Calculated properties

TPSS gives simple cubic Ge in Pm-3m a total density of states (TDOS) at E$_{F}$ of 0.459 states/eV per atom, a Voigt–Reuss–Hill shear modulus of 19.64 GPa, a Hill-averaged Young's modulus of 54.80 GPa, a C$_{11}$ of 202.2 GPa, a C$_{12}$ of 29.87 GPa and a C$_{44}$ of 2.15 GPa. Experimentally, Ge (Fd-3m) has a shear modulus of 54.5 GPa (isotropic aggregate from single-crystal data) and a Young's modulus of 128 GPa.